DFT results

Ge3SSeTe (0 1 0) [Cm], film thickness 6.0 Å
functional: DFT-PBE
⟨dNN⟩: 2.495 angstrom
film thickness measured between the outermost atomic centers: 4.130 angstrom
minimum interatomic distance: 2.221 angstrom

triclinic ruthenium tetraphosphide (0 0 1), film thickness 11.6 Å
functional: PET-OMAD-S (machine-learned potential)
γ_surf: 1.60 J/m²

MnFe3 (11-20) [P-6m2], film thickness 3.7 Å
functional: DFT-PBEsol
remark: doubtful
calculated energy gap: 0.00 eV

ferruccite (sodium fluoborate) [Cmcm], (0 0 1) facet, film thickness 10.3 Å
functional: DFT-r2SCAN
γ_surf: 0.19 J/m²

B2 RuGa [Pm-3m]
functional: DFT-PBEsol
DOS within ~0.4 eV of EF: 0.786 states/eV per atom

SnO2 [P3221], (0001) surface, 10.4 Å film
functional: DFT-r2SCAN
E_vac − E_CBM: 5.37 eV
expt.: SnO2 (P42/mnm): electron affinity 5 eV

TiPd2Ag (1 0 0) [Pmmn], film thickness 6.9 Å
functional: MACE-MPA-0 (machine-learned potential)
γ_surf: 1.33 J/m²

wurtzite GaN [P63mc], (10-10) surface, 11.2 Å film
functional: DFT-PBE
⟨dNN⟩: 1.911 angstrom
film thickness measured between the outermost atomic centers: 9.256 angstrom
minimum interatomic distance: 1.827 angstrom

InTe, neutral Te vacancy in a sheet, 36-atom cell
functional: DFT-PBEsol
height difference Δz between the highest and lowest atoms: 5.940 angstrom
average outward movement of the atoms coordinating the defect site: -0.406 angstrom
maximum change in position of a host atom: 0.482 angstrom

W2MoGeSi5 (0 1 0) [Cm], film thickness 4.5 Å
functional: DFT-PBEsol
γ_surf: 2.32 J/m²

SrPd2As2 [I4/mmm]
functional: DFT-PBEsol
volume: 19.4 Å^3/atom

PbSn4 (1 0 0) [I-4m2], film thickness 7.0 Å
functional: DFT-PBEsol
DOS within ~0.2 eV of EF: 0.406 states/eV per atom

InGaAl2P4 [P3m1]
functional: HSE06@PBE
calculated energy gap: 1.92 eV

ordered CdS0.5Se0.5 [P3m1], neutral Se antisite on the S site (SeS) (site 2 of 2), 32-atom supercell
functional: DFT-r2SCAN
average outward movement of the atoms coordinating the defect site: 0.077 angstrom
maximum change in position of a host atom: 0.090 angstrom

C15 ZrZn2, substitutional Cd on the Zn site (CdZn), substitution level 1/16
functional: DFT-r2SCAN
remark: doubtful
DOS within ~0.4 eV of EF: 0.924 states/eV per atom

PdAu [R-3m], neutral Pd antisite on the Au site (PdAu), supercell of 32 atoms, under palladium-rich conditions
functional: revTPSS
remark: doubtful: it includes the strain energy of another functional's geometry
E_form: 0.14 eV

hcp zinc metal (0001) [P6_3/mmc], film thickness 16.2 Å
functional: DFT-PBE
remark: doubtful: it includes the strain energy of another functional's geometry
γ_surf: 0.23 J/m²
expt.: surface energy 0.575 J/m² (hcp, single crystal, (0001) face, cleavage)

ordered Zr0.5Ti0.5Si (1 0 0) [Pmn2_1], film thickness 3.7 Å
functional: DFT-PBEsol
vacuum work function: 4.08 eV

GeSnSSe (11-20) [R3m], film thickness 8.0 Å
functional: DFT-PBEsol
γ_surf: 0.27 J/m²

Sb2Se2Te [R-3m], neutral Sb antisite on the Se site (SbSe), 35-atom supercell
functional: PBE+D3(BJ)
calculated highest occupied to lowest unoccupied eigenvalue gap: 0.000 eV

Ca2Mg3In [R-3m]
functional: DFT-PBEsol
DOS within ~0.4 eV of EF: 0.614 states/eV per atom

Ti2WAl9 [P4/mmm], substitutional Ge on the Al site (GeAl) (site 3 of 4), substitution level 1/18
functional: DFT-PBEsol
DOS within ~0.4 eV of EF: 0.615 states/eV per atom

Th2S3-type dititanium trioxide
functional: DFT-PBE
ΔHf: -2.84 eV atom⁻¹
expt.: Ti2O3 (R-3c): formation enthalpy -1520 kJ/mol (298 K)

RuCuAl4 [R-3m]
functional: DFT-PBE
DOS within ~0.2 eV of EF: 0.383 states/eV per atom